Computed values

Calculations on Ga incorporated on the Si sublattice (GaSi) in scheelite-type zirconium(IV) silicate (site fraction 1/10) with MS0 (remark: doubtful: it includes the strain energy of another functional's geometry) yield a substitution energy of 4.82 eV.
With r²SCAN+SOC, we obtain for Pb incorporated on the In sublattice (PbIn) in InGa$_{2}$AlP$_{4}$ (P3m1) (site fraction 1/4) a substitution energy of 2.01 eV.
Calculations on Fe incorporated on the Pt sublattice (FePt) in PtAu$_{2}$ (I4/mmm) (site fraction 1/9) with r2SCAN meta-GGA (remark: doubtful) yield a substitution energy of -0.15 eV.
With rVV10, we obtain for Bi incorporated on the Pt sublattice (BiPt) in Sn$_{3}$PtS$_{3}$Se$_{5}$ (P3m1) (site fraction 1/4) a substitution energy of 0.79 eV.
Calculations on Cd incorporated on the Y sublattice (CdY) in A-type yttrium sesquioxide (site fraction 1/18) with DFT (PBEsol) yield a substitution energy of 8.17 eV.
Calculations on As incorporated on the Se sublattice (AsSe) in WMoS$_{3}$Se (P-3m1) (site fraction 1/6) with r²SCAN+D3(BJ)-ATM yield a substitution energy of 1.55 eV.
With DFT (PBEsol), we obtain for Al substituting for Ge in Ti2GeO6 (C2/c) (1 in 4) a substitution energy of -0.79 eV.
Calculations on Ga incorporated on the Fe sublattice (GaFe) (site 1 of 2) in Cs$_{7}$Fe$_{4}$F$_{15}$ (P2$_{1}$/c) (site fraction 1/8) with r2SCAN meta-GGA yield a substitution energy of 0.55 eV.
Calculations on Bi incorporated on the Zr sublattice (BiZr) (site 1 of 2) in Hf$_{3}$Zr$_{4}$TaN$_{8}$ (R-3m) (site fraction 1/8) with SG4 yield a substitution energy of 7.10 eV.
Calculations on Pb incorporated on the Al sublattice (PbAl) in MoSi2-type Au$_{2}$Al (I4/mmm) (site fraction 1/9) with HSE06 hybrid DFT yield a substitution energy of 2.24 eV.
Calculations on Ca incorporated on the Ba sublattice (CaBa) in BaLaTi$_{2}$O$_{5}$ (P4/mmm) (site fraction 1/4) with r2SCAN meta-GGA yield a substitution energy of 0.51 eV.
Calculations on Sr substituting for Nb in Nb2C (P-3m1) (1 in 18) with r²SCAN-L (remark: doubtful: it includes the strain energy of another functional's geometry) yield a substitution energy of 4.44 eV.